harmonic transition-state theory on RPBE//rev-vdW-DF2 gives the reaction CH3OH* → CH2OH* + H* on Ru(0001) precovered with 1.3 dmbd per nm² (1.59 nm² cell, dmbd: 2,3-dimethylbutadiene) (remark: any barrier to entering the layer is left out) a log10(s_r) at 300 °C, with s_r the reactive sticking coefficient without blocking by the layer of -11.7.